crystal  space group  system  method  result
wurtzite GaN  -  Cd–Mn complex (Cd_Ga–Mn_Ga), charge -1, spin 2, about Cs symmetry, nucleus: Ga with 4 N at 1.94 to 1.95 Å, 3.2 Å from the atom with the most spin, mean of 2 alike  PBEsol on HSE06 geometries  e²qQ/h for ⁶⁹Ga -3.89 MHz; spin density integrated over the atom's Voronoi cell 0.012 electrons
β-Ga2O3  No. 12  Ca–F complex (Ca_Ga–F_O), charge +1, spin 1/2, on the O site with 3 Ga at a mean 1.91 Å and the Ga site with 6 O at a mean 2.00 Å, about C1 symmetry, nucleus: Ga with 4 O at 1.80 to 1.90 Å, 1.9 Å from the atom with the most spin  HSE  e²qQ/h for ⁶⁹Ga 35.5 MHz; EFG asymmetry parameter η 0.37; spin density integrated over the atom's Voronoi cell -0.005 electrons; s-projected spin magnetization within the atom's PAW sphere -0.004 electrons; site-projected net spin of p character (PAW sphere) -0.009 electrons; N_d↑ − N_d↓ in the atom's PAW sphere 0.005 electrons